DFT results

monoclinic Cu3Ti2TaO8 [C2, no. 5]; r2SCAN; mean Li half-cell voltage on discharge to 0.05 V: 0.95 V; specific capacity for lithium down to 0.05 V: 720 mAh/g; volume expansion on discharge to 0.05 V vs. Li metal: 56 %